First-principles data

orthorhombic TlNbO2Br2 (space group Amm2)
functional: DD-RSH-CAM with spin-orbit coupling
computed excess of the least direct gap over the band gap by DD-RSH-CAM: 0.13 eV

CuAu-I Ga0.5Al0.5As
functional: HSE06 with spin-orbit coupling where it matters, at 300 K
density-of-states mass of the electrons in HSE06: 0.29 mₑ

hexagonal YB (space group P63/mmc), spin-orbit: if heavy
functional: linear response in r2SCAN
electron-phonon coupling λ in r2SCAN, with any correction for spin-orbit coupling: 0.62

monoclinic Li3ScTiV3Co5Ge5 (space group Cm)
functional: r2SCAN+rVV10
computed band gap: 0.81 eV